Simulation summary

At the r2SCAN level, Li13P4N10Br3 (space group Fm-3m, cubic) shows a B/G of 1.68, a longitudinal wave velocity of 6.55 km/s, a shear-wave speed cs of 3.77 km/s, an average sound velocity of 4.19 km/s, a Debye temperature TD of 554 K and a minimum phonon thermal conductivity of 1.5 W m-1 K-1.
According to r2SCAN, Al4Pd3Ir (space group R3, rhombohedral) has a second-order elastic constant C15 of 4.9 GPa.
According to r2SCAN, Rh2MoB4 (space group Immm, orthorhombic) has an electric field gradient Vzz at Mo of 4.44 ×10²¹ V/m², a η of the EFG at Mo of 0.01, a magnitude of CQ(Mo) of 2.36 MHz, a max. NQR freq. (Mo) of 0.709 MHz, an electric field gradient Vzz at Rh of 3.21 ×10²¹ V/m² and a η of the EFG at Rh of 0.28.
According to r2SCAN, Zr4Rh3Pt (space group Pm) has a mean Bader charge on zirconium atoms of 1.63 e, a mean Bader charge on rhodium atoms of -1.56 e and a mean Bader charge on platinum atoms of -1.84 e.
According to r2SCAN, GaRuNi6 (space group Fmmm, orthorhombic) has a reflectance (λ = 450 nm) of 64 %, a reflectance (λ = 550 nm) of 66 %, a reflectance (λ = 633 nm) of 68 % and a reflectance (λ = 650 nm) of 69 %.
According to HSE06, LiSrCoF6 (space group P21/c) has a calculated direct gap Eg^dir of 4.32 eV.
According to r2SCAN, ReSrBaN3 (space group P6_3/mmc, hexagonal) has an electric field gradient Vzz at Ba of 4.32 ×10²¹ V/m², a η of the EFG at Ba of 0.00, a magnitude of CQ(Ba) of 24.6 MHz, a max. NQR freq. (Ba) of 12.3 MHz, an electric field gradient Vzz at Sr of -9.88 ×10²¹ V/m² and a η of the EFG at Sr of 0.00.
According to r2SCAN, TlCe3 (space group Pm-3m, cubic) has a calculated density of 8.79 g/cm³.
At the r2SCAN+rVV10 level, PdPBr3 (space group C2/m, monoclinic) shows an electron DOS effective mass of 4.8 m_0, an effective conduction band density of states (300 K) of 2.6e+20 per cm³, an energy distance from the lowest conduction band to the next of 1.10 eV, a hole eff. mass of 2.2 m_0, a hole density-of-states effective mass of 2.6 m_0 and an effective density of states in the valence band at 300 K of 1.1e+20 per cm³.
At the r2SCAN level, Ti4AuAlN2 (space group P-6m2) shows a formation enthalpy of -1.26 eV per atom.
According to r2SCAN, Ni3Mg2Ge2 (space group Pmma, orthorhombic) has a ρλ figure of merit along the worst transport axis of 30.3 ×10⁻¹⁶ Ω m².
At the r2SCAN+rVV10 shifted to the HSE06 gap level, SrNaSb (space group P-62m, hexagonal) shows a refractive index extrapolated to infinite wavelength of 2.84, an ε∞ of 8.09, a refractive index at 589 nm of 3.62, a birefringence Δn at long wavelengths of 0.008, a 589 nm birefringence of 0.003 and a direct-transition absorption onset at α = 1 × 10⁴ cm⁻¹ of 1.90 eV.
According to r2SCAN+U, K2UP2O8 (space group P-3, trigonal) has a depth of the other spin channel's band edge below the valence band maximum of 1.84 eV and an absolute difference between majority- and minority-spin CBM energies of 0.79 eV.
At the r2SCAN+rVV10 level, Pd2AgTe6 (space group C2/m, monoclinic) shows a n(Te 5p) per atom summed over filled states of 4.2 and a tellurium 5p band centre (filled states only, Fermi level at zero) of -3.18 eV.
At the r2SCAN level, InCuNb (space group I4mm, tetragonal) shows a reflectance dip wavelength of 570 nm and a reflectance R(λ_dip) of 47 %.
At the r2SCAN+U level, NpCuF6 (space group P-1, triclinic) shows a n(Cu 3d) per atom summed over filled states of 9.1, a mean energy of the filled copper 3d states measured from the valence band edge of -2.18 eV, a n(Np 6d) per atom summed over filled states of 1.1, a mean energy of the filled neptunium 6d states measured from the valence band edge of -4.93 eV, a n(Np 5f) per atom summed over filled states of 3.6 and a mean energy of the filled neptunium 5f states measured from the valence band edge of -1.22 eV.
At the r2SCAN level, CaSr2Li4Sb4 (space group Immm, orthorhombic) shows a calculated fundamental gap including spin–orbit effects of 0.00 eV.
At the r2SCAN level, Cu2YCaSi2 (space group P-3m1, trigonal) shows a mean Bader charge on calcium atoms of 1.42 e, a mean Bader charge on yttrium atoms of 1.77 e, a mean Bader charge on copper atoms of -0.65 e and a mean Bader charge on silicon atoms of -0.95 e.
According to r2SCAN, GaMg5Ca6 (space group Immm, orthorhombic) has a n(Ga 4s) per atom summed over filled states of 1.7, a gallium 4s band centre (filled states only, Fermi level at zero) of -5.65 eV, a n(Ga 4p) per atom summed over filled states of 3.6 and a gallium 4p band centre (filled states only, Fermi level at zero) of -1.17 eV.
At the r2SCAN level, Ir2VNbCa (space group I-4m2, tetragonal) shows an average Bader volume per Ca atom of 13.5 Å³, an average Bader volume per Nb atom of 15.2 Å³, an average Bader volume per V atom of 11.8 Å³ and an average Bader volume per Ir atom of 28.3 Å³.
According to r2SCAN+rVV10, GaSe2 (space group P-1, triclinic) has an E_hull of 105 meV per atom, a cohesive energy per atom of 3.29 eV per atom and a calculated density of 4.73 g/cm³.
According to r2SCAN+U shifted to the HSE06 gap, CeZrF7 (space group P21) has a refractive index at 589 nm in a direction 7° from the a axis of 1.46, a b-axis refractive index at 589 nm of 1.46 and a refractive index (589 nm, nearly ⊥ ab plane) of 1.47.
At the r2SCAN level, SnZnAg2Sr (space group Imm2, orthorhombic) shows a n(Ag 4d) per atom summed over filled states of 9.9, a silver 4d band centre (filled states only, Fermi level at zero) of -5.05 eV, a n(Zn 3d) per atom summed over filled states of 10, a zinc 3d band centre (filled states only, Fermi level at zero) of -7.49 eV, a n(Sn 5s) per atom summed over filled states of 1.7 and a tin 5s band centre (filled states only, Fermi level at zero) of -7.35 eV.
At the r2SCAN level, beta1-AlCu3 (space group Fm-3m, cubic) shows a mean Bader charge on copper atoms of -0.54 e and a mean Bader charge on aluminum atoms of 1.63 e.